{"formula": "vacant O site near the amorphous Al₂O₃/monolayer WSe₂ interface", "case": "5.8 Å into the amorphous Al2O3 from interface 1, at a site bonded to 4 Al", "xc": "TASK", "remark": "one site in one model; one charge is only metastable; an unsure charge correction; a lower structure may be missing; the same calculation in HSE06 missed its lab check", "(+2/+1) charge transition level above the VBM of monolayer WSe₂ [eV]": 2.75, "(+2/0) charge transition level above the VBM of monolayer WSe₂ [eV]": 1.96}
{"formula": "substitutional W on the Hf site near the interface of amorphous HfO₂ on monolayer WSe₂", "case": "5.9 Å into the amorphous HfO2 from interface 1, at a site bonded to 7 O", "xc": "HISS", "remark": "one site in one model; the same calculation in HSE06 missed its lab check", "(+2/+1) charge transition level above the VBM of monolayer WSe₂ [eV]": 0.04, "(+1/0) charge transition level above the VBM of monolayer WSe₂ [eV]": 0.45}